DFT results

Task: estimate the r2SCAN+D3(BJ)-ATM+SOC result for C6Br6 (space group P2_1/c).
Answer: electron effective mass 0.66 m_e